Zn2SnO4 (P4122) with Ti on 12.5% of the Sn sites (1.5×10²¹ cm⁻³), periodic array of neutral dopants, at the undoped r2SCAN lattice, no spin-orbit coupling | LAK on r²SCAN geometries (remark: not checked against measurements) | band centre of the second-lowest Ti d impurity band in the conduction band above the VBM: 5.78 eV | bottom of the second-lowest Ti d level in the conduction band above the valence band edge: 5.38 eV | upper edge of the second-lowest titanium d level in the conduction band above the valence-band maximum: 6.22 eV | electron filling of the second-lowest Ti d-derived level in the conduction band: 0.0 % | Ti weight of the second-lowest Ti d level in the CB: 44 %